{"formula": "water-solvated [Y(C2O4)(OH)(H2O)5] complex", "case": "dodecahedral, singlet, ligand bound by 2 carboxyl O; ligand, in any protonation state: oxalate", "xc": "ωB97M-V/SMD//B3LYP-D4 with 12 explicit outer waters", "summed IAO partial charge of the outer waters [e]": 0.07}
{"formula": "aqueous-phase [V(SO4)(H2O)5]+", "case": "octahedral, triplet, ligand bound by 1 sulfuryl O; ligand, in any protonation state: sulfate", "xc": "ωB97M-V/SMD//B3LYP-D4 with 12 explicit outer waters", "summed IAO partial charge of the outer waters [e]": 0.48}
{"formula": "aqueous [Ce(HPO4)(H2PO4)(H2O)4]", "case": "pentagonal bipyramidal, doublet, ligand bound by 3 phosphoryl O, protonated at phosphoryl O ×3; ligand, in any protonation state: phosphate", "xc": "ωB97M-V/SMD//B3LYP-D4 with 12 explicit outer waters", "summed IAO partial charge of the outer waters [e]": 0.08}
{"formula": "[Sc(C2O4)2(H2O)3]⁻ in aqueous solution", "case": "pentagonal bipyramidal, singlet, ligand bound by 4 carboxyl O; ligand, in any protonation state: oxalate", "xc": "ωB97M-V/SMD//B3LYP-D4 with 12 explicit outer waters", "summed IAO partial charge of the outer waters [e]": -0.02}
{"formula": "aqueous [Cr(C2H7O7P2)(H2O)5]²⁺", "case": "octahedral, quartet, ligand bound by 1 phosphoryl O, protonated at alcohol O and phosphoryl O ×3; ligand, in any protonation state: 1-hydroxyethane-1,1-diphosphonate", "xc": "ωB97M-V/SMD//B3LYP-D4 with 12 explicit outer waters", "summed IAO partial charge of the outer waters [e]": 0.73}
{"formula": "[Ca(C4H4O6)(OH)(H2O)5]⁻ in aqueous solution", "case": "pentagonal bipyramidal, singlet, ligand bound by 1 carboxyl O, protonated at alcohol O ×2; ligand, in any protonation state: L-tartrate", "xc": "ωB97M-V/SMD//B3LYP-D4 with 12 explicit outer waters", "summed IAO partial charge of the outer waters [e]": -0.30}
{"formula": "[Hf(C6H4NO2)(OH)5]²⁻ dissolved in water", "case": "pentagonal bipyramidal, singlet, ligand bound by 1 carboxyl O and 1 ring N; ligand, in any protonation state: picolinate", "xc": "ωB97M-V/SMD//B3LYP-D4 with 12 explicit outer waters", "summed IAO partial charge of the outer waters [e]": -0.79}
{"formula": "water-solvated [Pd(C2H4NO2)2] complex", "case": "square planar, singlet, ligand bound by 2 amine N and 2 carboxyl O; ligand, in any protonation state: glycinate", "xc": "ωB97M-V/SMD//B3LYP-D4 with 12 explicit outer waters", "summed IAO partial charge of the outer waters [e]": -0.18}
{"formula": "triply charged cation [Cu(NH3)3(H2O)3]³⁺ in water", "case": "geometry: octahedral, multiplicity: 1", "xc": "ωB97M-V/SMD//B3LYP-D4 with 12 explicit outer waters", "summed IAO partial charge of the outer waters [e]": 0.69}
{"formula": "[Co(C6H5N3)(OH)(H2O)4]²⁺ complex in water", "case": "octahedral, singlet, ligand bound by 1 ring N, protonated at ring N; ligand, in any protonation state: benzotriazole", "xc": "ωB97M-V/SMD//B3LYP-D4 with 12 explicit outer waters", "summed IAO partial charge of the outer waters [e]": 0.58}
{"formula": "[Rh(NH3)(OH)(H2O)4]²⁺ complex in water", "case": "geometry: octahedral, multiplicity: 1", "xc": "ωB97M-V/SMD//B3LYP-D4 with 12 explicit outer waters", "summed IAO partial charge of the outer waters [e]": 0.51}
{"formula": "triply charged cation [Ga(C6H15NO3)(H2O)5]³⁺ in water", "case": "octahedral, singlet, ligand bound by 1 alcohol O, protonated at alcohol O ×2 and amine N; ligand, in any protonation state: triethanolamine", "xc": "ωB97M-V/SMD//B3LYP-D4 with 12 explicit outer waters", "summed IAO partial charge of the outer waters [e]": 0.59}
{"formula": "aqueous [V(C4H4O6)(H2O)4]⁺", "case": "octahedral, triplet, ligand bound by 1 alcohol O and 1 carboxyl O, protonated at alcohol O and carboxyl O; ligand, in any protonation state: L-tartrate", "xc": "ωB97M-V/SMD//B3LYP-D4 with 12 explicit outer waters", "summed IAO partial charge of the outer waters [e]": 0.38}
{"formula": "aqueous [Si(C2O4)3]²⁻", "case": "octahedral, singlet, ligand bound by 6 carboxyl O; ligand, in any protonation state: oxalate", "xc": "ωB97M-V/SMD//B3LYP-D4 with 12 explicit outer waters", "summed IAO partial charge of the outer waters [e]": -0.26}
{"formula": "[Hf(C7H4O3)(OH)4]²⁻ dissolved in water", "case": "octahedral, singlet, ligand bound by 1 carboxyl O and 1 phenolic O; ligand, in any protonation state: salicylate", "xc": "ωB97M-V/SMD//B3LYP-D4 with 12 explicit outer waters", "summed IAO partial charge of the outer waters [e]": -0.63}
{"formula": "[Hg(C2H7NO)2]²⁺ complex in water", "case": "roughly seesaw, singlet, ligand bound by 2 alcohol OH and 2 amine N, protonated at coordinated alcohol O ×2; ligand, in any protonation state: ethanolamine", "xc": "ωB97M-V/SMD//B3LYP-D4 with 12 explicit outer waters", "summed IAO partial charge of the outer waters [e]": 0.19}
{"formula": "triply charged cation [Au(C3H4N2)2(H2O)2]³⁺ in water", "case": "square planar, singlet, ligand bound by 2 ring N, protonated at ring N ×2; ligand, in any protonation state: pyrazole", "xc": "ωB97M-V/SMD//B3LYP-D4 with 12 explicit outer waters", "summed IAO partial charge of the outer waters [e]": 0.77}